Simulation summary

Ti2Nb5Mo [No. 139], (100) slab, 6.8 Å thick film
functional: r²SCAN+D3(BJ)-ATM
electronic DOS in a window of about ±0.2 eV centered on the Fermi energy: 1.223 states/eV per atom